At the EAM (force field) level, orthorhombic AuCo₂Zr₂ (space group Immm, no. 71) (remark: doubtful: it relaxed to a cell whose proportions differ from the given one's by over 8%) shows a volume of 17.1 Å^3/atom.
At the PET-OMat-S (machine-learned potential) level, BeCdSi2Bi4 (space group I-4) shows a volume of 31.5 Å^3/atom.
According to r²SCAN+SOC, monoclinic AlGaB₂P₄ (space group Pm, no. 6) has a volume of 15.9 Å^3/atom.
According to MS2, rhombohedral Al₄InN₄As (space group R3m, no. 160) has a volume of 13.4 Å^3/atom.